Computed values

formula & space group & functional & result \\
\hline
C15H18ClNO & P-1 & r2SCAN+rVV10 shifted to the HSE06 gap & refractive index at 589 nm (at 38° from a) 1.61; refractive index at 589 nm (at 28° from b) 1.81; refractive index at 589 nm (at 53° from c) 1.86 \\
TlAlCr$_2$O$_8$ & C2/m & r2SCAN shifted to the HSE06 gap & refractive index at 589 nm (along a) 2.16; refractive index at 589 nm (along b) 2.24; refractive index at 589 nm (perpendicular to the ab plane) 2.24 \\
Cs2CePr2Se6 & C2/m & r2SCAN+rVV10 shifted to the HSE06 gap & refractive index at 589 nm (perpendicular to the ab plane) 2.28; refractive index at 589 nm (along a) 2.69; refractive index at 589 nm (along b) 2.71 \\
NpBr$_4$ & C2/m & r2SCAN+rVV10 shifted to the HSE06 gap & refractive index at 589 nm (at 34° from c) 2.17; refractive index at 589 nm (along b) 2.34; refractive index at 589 nm (at 26° from a) 2.36 \\
AuCrSnS3 & Cmcm & r2SCAN shifted to the HSE06 gap & refractive index at 589 nm (along a) 3.61; refractive index at 589 nm (along b) 4.64; refractive index at 589 nm (along c) 3.67 \\
TaPaMn$_{2}$O$_{8}$ & Imm2 & r2SCAN+U shifted to the HSE06 gap & refractive index at 589 nm (along a) 2.54; refractive index at 589 nm (along b) 2.85; refractive index at 589 nm (along c) 3.56 \\
orthoferrite SmFeO3 & Pnma & r2SCAN+U shifted to the HSE06 gap & refractive index at 589 nm (along a) 2.30; refractive index at 589 nm (along b) 2.26; refractive index at 589 nm (along c) 2.29 \\
C$_9$H$_{11}$ClCu$_2$O$_{10}$ & Cmcm & r2SCAN+rVV10 shifted to the HSE06 gap & refractive index at 589 nm (along a) 1.71; refractive index at 589 nm (along b) 1.71; refractive index at 589 nm (along c) 1.47 \\
CsAuCl$_4$ & C2/c & r2SCAN+rVV10 shifted to the HSE06 gap & refractive index at 589 nm (perpendicular to the ab plane) 1.83; refractive index at 589 nm (along b) 2.02; refractive index at 589 nm (along a) 2.15 \\
NbS$_2$F$_2$ & P-1 & r2SCAN+rVV10 shifted to the HSE06 gap & refractive index at 589 nm (at 54° from c) 2.39; refractive index at 589 nm (at 30° from a) 2.43; refractive index at 589 nm (at 29° from b) 2.63 \\
C$_{18}$H$_{28}$CuF$_2$N$_4$O$_6$ & P-1 & r2SCAN+rVV10 shifted to the HSE06 gap & refractive index at 589 nm (at 8° from b) 1.49; refractive index at 589 nm (at 23° from a) 1.70; refractive index at 589 nm (at 25° from c) 1.75 \\
ThZnPN & R-3m & r2SCAN shifted to the HSE06 gap & refractive index at 589 nm (across c) 3.41; refractive index at 589 nm (along c) 3.61 \\
Bi3ScCr2O12 & C2/c & r2SCAN shifted to the HSE06 gap & refractive index at 589 nm (along b) 2.44; refractive index at 589 nm (at 32° from c) 2.53; refractive index at 589 nm (at 19° from a) 2.57 \\
GaSiTe & R-3m & r2SCAN+rVV10 shifted to the HSE06 gap & refractive index at 589 nm (across c) 3.53; refractive index at 589 nm (along c) 3.52 \\
KCuVCl6 & C2 & r2SCAN+U+rVV10 shifted to the HSE06 gap & refractive index at 589 nm (at 33° from c) 1.75; refractive index at 589 nm (at 37° from a) 1.93; refractive index at 589 nm (along b) 1.96 \\
AcGaF$_6$ & R-3m & r2SCAN shifted to the HSE06 gap & refractive index at 589 nm (across c) 1.55; refractive index at 589 nm (along c) 1.58 \\